Relaxed structures from a DFT study of Ti on In's site next to Zn on In's site in In2O3 (Ia-3); on the In site with 6 O at a mean 2.19 Å and the In site with 6 O at a mean 2.19 Å

They can include metastable forms, forms that only their symmetry keeps from distorting, and reference structures, such as a clean host or a free molecule. Many lattices were held, and may come from another functional. Learned potentials proposed many of the starting structures, and made any amorphous part.

A supercell with the defect (62 In, 96 O, 1 Ti and 1 Zn atoms, charge +1, net moment 1 μB), relaxed in HSE06:
160
Lattice="0 -10.157 -10.157 0 -10.157 10.157 -10.157 0 10.157" pbc="T T T"
In -2.202 -10.153 -7.615
In -0.001 -7.611 -7.274
O -0.982 -11.571 -6.38
O -1.434 -8.812 -6.047
In 0 -15.23 -5.081
In -2.561 -12.329 -5.061
In -0.018 -10.137 -5.069
In -5.066 -10.168 -5.044
O -1.418 -13.84 -4.101
O -3.526 -8.918 -3.952
O -4.037 -11.503 -3.683
O -0.969 -6.494 -3.737
O -1.436 -11.018 -3.548
In -0.014 -12.695 -2.872
In -2.238 -15.197 -2.533
Ti -2.852 -10.172 -2.528
In -2.194 -5.085 -2.539
Zn -5.009 -12.638 -2.387
In -0.016 -7.63 -2.209
O -1.437 -9.26 -1.532
O -3.84 -14.132 -1.444
O -6.348 -11.265 -1.449
O -4.07 -8.785 -1.397
O -1.008 -13.814 -1.348
O -0.962 -3.67 -1.342
O -3.42 -11.298 -1.128
O -1.449 -16.563 -0.984
O -1.415 -6.461 -0.977
In -5.062 -10.18 -0.057
In -0.008 -20.295 -0.002
In -5.019 -15.26 -0.013
In -0.018 -15.239 0.003
In -2.566 -13 -0.042
In -7.634 -12.254 0.024
In -0.023 -10.178 -0.01
In -2.558 -7.978 -0.012
In -5.08 -5.077 0.008
In -2.534 -2.887 0.002
O -6.484 -8.824 0.94
O -3.64 -16.578 0.981
O -1.439 -11.504 0.969
O -3.656 -6.43 0.966
O -1.415 -1.344 0.985
O -0.976 -18.891 1.347
O -4.108 -13.793 1.321
O -6.027 -11.561 1.332
O -0.977 -8.739 1.303
O -1.356 -14.255 1.408
O -8.824 -11.111 1.444
O -3.74 -9.209 1.391
O -6.423 -6.049 1.431
O -1.323 -4.108 1.42
O -4.098 -3.66 1.355
In -0.008 -12.703 2.194
In -5.072 -7.621 2.188
In -0.007 -2.533 2.209
In -2.873 -15.228 2.544
In -2.201 -10.158 2.537
In -7.26 -10.14 2.54
In -2.882 -5.078 2.544
In -5.08 -12.699 2.884
In -5.081 -2.54 2.894
O -1.345 -16.209 3.66
O -6.42 -14.268 3.658
O -9.184 -13.813 3.717
O -0.974 -11.573 3.734
O -3.74 -11.13 3.658
O -8.819 -9.185 3.656
O -6.042 -8.739 3.725
O -4.104 -6.493 3.739
O -1.337 -6.041 3.653
O -6.421 -4.106 3.69
O -3.74 -0.958 3.669
O -4.097 -16.68 3.752
O -3.66 -13.899 4.103
O -6.51 -11.502 4.106
O -1.417 -8.806 4.089
O -8.737 -6.421 4.11
O -3.661 -3.724 4.126
In -2.531 -17.45 5.103
In -5.08 -15.247 5.078
In -0.01 -15.226 5.065
In -7.624 -13.04 5.08
In -2.54 -12.351 5.077
In -5.078 -10.161 5.079
In -7.62 -7.972 5.063
In -2.535 -7.266 5.077
In -5.071 -5.061 5.104
In -7.608 -2.886 5.108
O -3.654 -8.81 6.045
O -6.486 -6.445 6.024
O -6.493 -16.588 6.059
O -1.432 -13.891 6.054
O -8.79 -11.504 6.05
O -6.05 -13.818 6.421
O -4.108 -11.578 6.425
O -9.19 -8.739 6.42
O -0.98 -6.471 6.42
O -6.39 -19.343 6.521
O -3.735 -16.246 6.501
O -8.816 -14.261 6.497
O -1.341 -11.125 6.5
O -6.432 -9.196 6.495
O -3.737 -6.04 6.516
O -8.828 -4.115 6.492
O -6.058 -3.662 6.518
In -5.072 -17.776 7.298
In -0.002 -12.694 7.275
In -5.073 -7.631 7.268
In -7.3 -5.143 7.547
In -7.275 -15.237 7.62
In -7.973 -10.162 7.618
In -2.883 -10.159 7.618
In -10.155 -17.764 7.947
In -5.079 -12.699 7.965
O -8.821 -16.205 8.736
O -3.729 -14.274 8.738
O -6.434 -11.128 8.742
O -1.341 -9.175 8.731
O -8.811 -6.07 8.723
O -6.046 -16.66 8.825
O -9.201 -11.584 8.813
O -4.112 -8.742 8.815
O -6.039 -6.486 8.798
O -9.184 -1.403 8.819
O -8.718 -18.981 9.177
O -6.497 -13.892 9.189
O -3.657 -11.506 9.191
O -8.783 -8.819 9.184
O -6.716 -3.855 9.315
In -10.146 -5.086 10.147
In -7.622 -17.43 10.161
In -7.621 -12.356 10.165
In -5.083 -10.164 10.163
In -2.538 -7.963 10.152
In -7.617 -7.281 10.151
O -8.742 -13.898 11.124
O -6.508 -8.814 11.135
O -8.686 -3.735 11.093
O -9.19 -16.657 11.498
O -6.052 -11.581 11.513
O -9.177 -6.495 11.494
O -8.821 -11.13 11.576
O -3.739 -9.185 11.576
O -6.402 -6.046 11.558
In -5.077 -7.625 12.361
In -7.962 -15.231 12.703
In -7.273 -10.168 12.708
In -7.946 -5.083 12.689
In -10.154 -7.618 13.027
O -8.808 -9.183 13.811
O -9.181 -13.807 13.893
O -6.028 -8.747 13.918
O -6.489 -11.504 14.293
O -8.731 -6.419 14.258
In -10.151 -10.154 15.235
In -7.615 -7.961 15.238
O -8.733 -11.501 16.218
O -9.169 -8.738 16.579
In -7.925 -10.181 17.776
